Computed values

Task: estimate the r²SCAN result for V8N (100) [P42/mnm] (thickness t = 8.6 Å).
Answer: computed electronic band gap 0.00 eV

Q: What does LDA give for Ir5InGa4 [P4/mmm]?
A: The computed electronic band gap is 0.00 eV.